First-principles data

PBEsol on r2SCAN+rVV10 geometries predicts that a vacuum-separated ZrO2 (001) slab containing 6 cation layers and constructed from the monoclinic structure (space group P21/c) (p(2×1), clean surfaces, 2 substitutional Lu at Zr sites with 1 O vacancy per 54 Å² cell, dopants in the surface cation layer) (remark: not checked against measurements) has a solution energy of Lu taking up bixbyite Lu2O3 and giving off monoclinic ZrO2 of 0.107 eV per Lu and a change in the vacuum level difference across the slab relative to the undoped slab (surface closer to the dopants minus surface farther away) of -0.83 eV.